* bare Cu(100) surface, ordered monolayer of the carboxylic acid C5H10O2 (R-COOH → RCOO* + ½ H2, R = butyl), 4.51 molecules per nm², 2 per cell: rev-vdW-DF2 (remark: this kind of calculation missed its lab check; such tilts were far too large) mean tilt of the tails from the surface normal 46 degrees
* adsorbed layer of P atoms on Co(0001), 0.85 nm² cell: rev-vdW-DF2 (remark: not checked against measurements) mean formation energy per adsorbate (1.2 per nm², against PH3(g) and H2(g)) -1.53 eV, mean formation energy per adsorbate (4.7 per nm², against PH3(g) and H2(g)) -1.53 eV, mean formation energy per adsorbate (7.1 per nm², against PH3(g) and H2(g)) -1.44 eV, mean formation energy per adsorbate (9.4 per nm², against PH3(g) and H2(g)) -1.38 eV, mean formation energy per adsorbate (10.6 per nm², against PH3(g) and H2(g)) -1.33 eV, mean formation energy per adsorbate (11.8 per nm², against PH3(g) and H2(g)) -1.29 eV
* (100) slab in vacuum with 8 cation layers cleaved from bulk rock-salt ZnO (space group Fm-3m), bare: one-shot HSE06 on r2SCAN+rVV10 orbitals and geometries (remark: not checked against measurements; the k-mesh can miss a band edge) ionisation energy (mean of both faces) 6.20 eV, electron affinity (mean of both faces) 3.63 eV, computed band gap (counting any surface states) 2.6 eV
* amorphous InGaZnO₄, O atom (bonded to 1 In, 1 Ga and 1 Zn; 3.65 Å from the defect) at an O vacancy holding one H (charge -1; as H on metal; the missing O was bonded to 2 In, 1 Ga and 1 Zn; nearest metals Zn at 1.6 Å, Ga at 2.2 Å, In at 2.4 Å, Ga at 3.1 Å and In at 3.3 Å): HSE06 on r2SCAN geometries (remark: such values missed their lab check; a learned potential made the glass; metals trap two of the electrons, and in HSE06 such forms are almost never as stable as charge +1) quadrupole coupling C_Q of ¹⁷O 5.44 MHz
* amorphous InGaZnO_x (In/Ga/Zn molar ratio 1/3/6), O atom (neighbours Ga at 1.88 Å (which has 5 O), Zn at 2.00 Å (4 O), In at 2.11 Å (5 O); 2.81 Å from the defect) at interstitial H (charge -1; as H on metal; nearest metals Zn at 1.7 Å, In at 1.9 Å, Zn at 2.8 Å, Zn at 2.9 Å and Zn at 3.2 Å): DFT-r2SCAN (remark: such values missed their lab check; a learned potential made the glass; usually not the lowest form at this charge; the sign means little, as η is near 1) quadrupole coupling C_Q of ¹⁷O 4.03 MHz, field-gradient asymmetry η 0.96
* gas-phase ion-pair formation e⁻ + Y(SMe)3 → Y(SMe)2⁺ + SMe⁻ + e⁻: B2GP-PLYP-D3(BJ)//ωB97X-D3(BJ) (remark: not checked against measurements) thermochemical threshold energy at 0 K 7.93 eV
* gas-phase reaction In(NMe2)2(OiPr) → In(NMe2)2 + OiPr: a collision-limit estimate on PBE0-D3(BJ) (remark: not checked against measurements) log10 of an upper bound on the high-pressure rate constant in s⁻¹ (200 °C) -11.4, log10 of an upper bound on the high-pressure rate constant in s⁻¹ (300 °C) -5.9, log10 of an upper bound on the high-pressure rate constant in s⁻¹ (400 °C) -2.0
* overlayer of CHC species on the ScSi(010) slab terminated by both Sc and Si atoms (bulk axes c < a < b), 1.16 nm² cell: optB88-vdW//rev-vdW-DF2 (remark: not checked against measurements; the surface itself rearranges; at best metastable in rev-vdW-DF2; lies above a mixture of thinner and denser layers in rev-vdW-DF2) mean formation energy per adsorbate (8.6 per nm², against CH4(g) and H2(g)) 3.45 eV